Simulation summary

Calculations on a freestanding 1.18-nm-thick (001)-oriented thin film of NbAs (niobium arsenide) (space group #109) (8 atomic planes, different top and bottom terminations (top: Nb), ordered array of 8.3 O adatoms per nm² on the upper surface) with r2SCAN yield an O height above the topmost atom of the film of 1.01 Å and a minimum distance between adsorbed O and its nearest Nb neighbor of 2.01 Å.
With PBEsol, we obtain for B1-phase AlN with Cr occupying 16.7% of cation sites (zero stress, one Al40Cr8N48 special quasirandom structure (SQS)) (remark: not checked against measurements; an electronic state is unsure) a cell length a of 4.063 Å.
With harmonic transition-state theory on optB88-vdW//rev-vdW-DF2, we obtain for the reaction IrI3* → IrI2* + I* on Ir(111) (remark: the same calculation in rev-vdW-DF2 missed its lab check on barriers) a decadic logarithm of the forward rate coefficient in s⁻¹ at 200 °C of 9.4, a decadic logarithm of the forward rate coefficient in s⁻¹ at 300 °C of 9.9, a decadic logarithm of the forward rate coefficient in s⁻¹ at 400 °C of 10.3 and a log10(k_rev/s⁻¹) at 300 °C, per site at unit coverages of 10.5.
With r²SCAN+rVV10, we obtain for the ligand transfer F* + SiHCl(CH3)2 → Cl* + SiHF(CH3)2, which hands Cl to a top Hf atom (originally bonded to 6 F) on (100) surface of HfF4 (surface unit cell of 1.52 nm²) a length of the Cl–Hf bond formed in the reaction, in the product geometry of 2.30 Å.
Calculations on a free-standing (111) slab of monoclinic (P21/c) ZrO2 with 8 cation layers (surface loading of 4 H2O for every 49 Å² of each face) with r²SCAN+rVV10 (remark: not checked against measurements) yield an effective co-ordination number of cation layer 1, counting inwards from each face and averaging the two of 6.7, an effective co-ordination number of cation layer 2, counting inwards from each face and averaging the two of 6.7, an effective co-ordination number of cation layer 3, counting inwards from each face and averaging the two of 6.7 and an effective co-ordination number of cation layer 4, counting inwards from each face and averaging the two of 6.7.
Calculations on HfCl4 adsorbed on a full inhibitor layer of (dimethylamino)trimethylsilane (bound by SiMe3(NMe2) + H* → SiC3H9* + C2H7N; 3.9 per nm²), less one molecule per cell, on amorphous Ta2O5 with 4.7 OH/nm² (1.27 nm² surface unit cell) with transition-state theory on optB88-vdW//r²SCAN+rVV10 (remark: not checked against measurements; one patch of a glass that a learned potential made; the slab has a lower form; with estimated vibrations) yield an Arrhenius activation energy for molecular desorption (250 °C) of 0.80 eV, a log10 k_des (k_des in s⁻¹) for desorption of the intact molecule at 150 °C of 8.0, a log10 k_des (k_des in s⁻¹) for desorption of the intact molecule at 250 °C of 9.8 and a log10 k_des (k_des in s⁻¹) for desorption of the intact molecule at 350 °C of 11.0.
With PBEsol + defect scattering theory, we obtain for Ni on Al's site in Al3Ni (space group Pnma) (the 8d Al site) (remark: not checked against measurements) a direction-averaged residual resistivity per atomic percent in the dilute limit of 20.8 μΩ cm per at.%.
With HSE06 ΔSCF on r²SCAN+rVV10 geometries, we obtain for a C atom (bonded to 3 C and Al; one of 3 alike) of gaseous tris(tert-butyl)aluminium (Al(tBu)3) (isolated molecule) (remark: its lab check passed, but lacked some of these elements) a C 1s core ionization energy (vacuum-level reference, calibrated using one measured peak) of 289.46 eV and a C 1s chemical shift referenced to the carbon atom bonded to 4 H in the free CH4 molecule of -1.38 eV.
With r²SCAN+rVV10 on rescaled rev-vdW-DF2 geometries, we obtain for As in place of one Co atom 0.9 Å below the Co/Si-terminated CoSi(100) surface (As relaxes off the site) (remark: the same calculation in rev-vdW-DF2 missed its lab check on pure metals; the slab may have a lower magnetic state; the clean slab may be magnetic) a reaction energy for substituting As for Co, consuming AsH3(g) and releasing 3/2 H2(g) and ferromagnetic Co(s) of -0.54 eV.
Calculations on the electron-induced loss of a singly charged hydrogen cation from gas-phase GaH2(OH2) leaving neutral GaH(OH2) and 2 free electrons with PBE0-D3(BJ)//ωB97X-D3(BJ) (remark: not checked against measurements) yield an E_th (thermochemical, 0 K) of 15.42 eV.
With rev-vdW-DF2, we obtain for the band of the antisymmetric Mo-O stretch of O bonded to Mo (one mode per cell) at the reacting site after the step O-H* + MoO2Cl2 → O-MoO2Cl* + HCl on Si(100)-(2×1) with coadsorbed OH and H (one pair per dimer, all OH along one edge of the dimer row) (1.2 nm² supercell) (remark: not checked against measurements; the product may have lower forms) an out-of-plane IR intensity per cell of 47 km/mol.
Calculations on 1T-CoTe2 (r²SCAN geometry) with LAK (remark: without dispersion, so weakly bound layers or chains may lie too far apart) yield a ballistic conductance per unit area across the (0001) plane of 0.321 ×10¹⁵ S/m², a ballistic conductance per unit area across the (10-10) plane of 0.531 ×10¹⁵ S/m², a ballistic conductance per unit area across the (11-20) plane of 0.534 ×10¹⁵ S/m² and a ballistic conductance per unit area across the (10-11) plane of 0.477 ×10¹⁵ S/m².
Calculations on an O vacancy holding one H in amorphous In-Zn oxide (In:Zn = 1:5) with HSE06 (remark: a learned potential made the glass; not checked against measurements; leaves out levels buried in the valence band; some of its traps are shallow in r2SCAN, and may ionise in a larger cell) yield a standard deviation over sites of the occupied Kohn-Sham defect level, charge -1 of 0.35 eV.
With PBEsol, we obtain for the iron interstitial in GaAs (gallium arsenide) (q = +1, 3 unpaired spins) (remark: rough, as an atom is too loosely held to be harmonic; sensitive to a small gap between the defect's levels) a Fe–Ga stretching force constant for the 2 nearest Ga neighbors of 2.7 eV/Å², a Fe–Ga bond-stretching force constant k (3rd closest Ga atom) of 2.7 eV/Å², a spring constant along the line from iron to the 4th closest gallium atom of 2.8 eV/Å², a Fe–As stretching force constant for the 2 nearest As neighbors of 0.5 eV/Å², a Fe–As bond-stretching force constant k (3rd closest As atom) of 0.7 eV/Å² and a radial spring constant between iron and the 4th to 6th closest arsenic atoms of 0.6 eV/Å².
With r²SCAN-D4//ωB97X-D3(BJ), we obtain for the gas-phase oxygen transfer Rh(acac) + N2O → RhO(acac) + N2 (acac: acetylacetonate) (remark: the same calculation in ωB97M-V missed its lab check on activation energies; a ground state's spin is unsure) a Δ‡H at 298 K (triplet PES, referenced to separated reactants) of -12.3 kJ/mol.
With transition-state theory on r²SCAN+rVV10, we obtain for tricarbonyl(2,3-dimethylbutadiene)ruthenium adsorbed on a full inhibitor layer of (dimethylamino)trimethylsilane (bound by SiMe3(NMe2) + H* → SiC3H9* + C2H7N; 0.7 per nm²) on methylated amorphous SiO2 (a model of SiOCH), with 2.8 Si-CH3 and 1.4 OH per nm² (1.45 nm² cell, gas at 10 Pa) (remark: not checked against measurements; one patch of a glass that a learned potential made; the slab may have a lower form; with estimated vibrations) a log10 θ_eq of the intact molecule at 250 °C, neglecting reactions of -9.6.
Calculations on Ru on Ga's site in wurtzite GaN (space group P63mc) (net spin 3 μB at charge 0 and 4 μB at charge -1, in a metastable form at charge 0) with r2SCAN (remark: a lower electronic state was found; the spin is unsure; such energies were too low in their lab check) yield a vertical electron photoionization energy of the defect in charge state -1 of 0.95 eV and a vertical luminescence energy for valence-band hole capture, initial defect charge -1 of 1.42 eV.
Calculations on the electron-induced loss of a singly charged fluorine cation from gas-phase CF2ICF2I leaving neutral CF2ICFI and 2 free electrons (parent molecule: tetrafluoro-1,2-diiodoethane) with CCSD(T)//ωB97X-D3(BJ) yield an E_th (thermochemical, 0 K) of 22.12 eV.
Calculations on the reaction nPrCOOH → C4H7O2* + H* (by C-H scission; nPrCOOH = butanoic acid) on bare (110) face of tungsten (cell footprint 1.13 nm², gas pressure set to 10 Pa) with transition-state theory on r²SCAN+rVV10 (remark: this method missed its lab check on sticking probabilities; assumes that the H is carried off; the adsorbed molecule has a nearly broken bond) yield a log₁₀ of the net reaction rate per surface site (s⁻¹) at 150 °C, side reactions ignored of 4.4, a log₁₀ of the net reaction rate per surface site (s⁻¹) at 250 °C, side reactions ignored of 4.4, a log₁₀ of the net reaction rate per surface site (s⁻¹) at 350 °C, side reactions ignored of 4.4 and a log₁₀ of the net reaction rate per surface site (s⁻¹) at 450 °C, side reactions ignored of 4.3.
With HSE06 on r²SCAN geometries, we obtain for an O atom (bonded to 2 Ga and 1 Zn at 1.86 to 2.20 Å) in amorphous InGaZnO4 with a low mass density of 5.53 g cm⁻³ (defect-free quenched configuration #4) (remark: such values missed their lab check; a learned potential made the glass) a ¹⁷O quadrupole coupling C_Q (eQV_zz/h) of 6.63 MHz.
Calculations on a Zn atom (bonded to 4 O at 1.94 to 2.06 Å) in amorphous In-Ga-Zn oxide (In:Ga:Zn = 4:2:3) (defect-free, quenched sample 6) with HSE06 on r²SCAN geometries (remark: such values missed their lab check; a learned potential made the glass) yield a ⁶⁷Zn quadrupolar coupling constant C_Q of -21.8 MHz.
With rev-vdW-DF2, we obtain for AlHCl* → AlH* + Cl* on Al/Ir-terminated IrAl(110) (remark: this method missed its lab check; a bond is so stretched that an adsorbate may be little more than its pieces) a reaction barrier measured from the adsorbed reactant of 1.09 eV.
Calculations on layered hexagonal (held flat) Al0.75Sc0.25N with O on 6.25% of the anion sites and compensating vacancies on 2.08% of the cation sites (stress-free, one quasi-random Al35Sc12N45O3 cell) with r2SCAN (remark: not checked against measurements) yield a ΔE vs. wurtzite (B4) of 130.4 meV per formula unit.
Calculations on the reaction Mo(CH2CHCH2)(Cp)* → Mo(CH2CHCH2)* + (Cp)* on Mo(321) with harmonic transition-state theory on r²SCAN+rVV10//rev-vdW-DF2 (remark: the same calculation in rev-vdW-DF2 missed its lab check on barriers; the barrier may be too low, as DFT didn't follow the whole path; the barrier may be far too high, as the path may not begin at the reactant's lowest pose) yield a decadic logarithm of the forward rate coefficient in s⁻¹ at 200 °C of 2.1, a decadic logarithm of the forward rate coefficient in s⁻¹ at 300 °C of 4.2, a decadic logarithm of the forward rate coefficient in s⁻¹ at 400 °C of 5.6 and a log10(k_rev/s⁻¹) at 300 °C, per site at unit coverages of 1.6.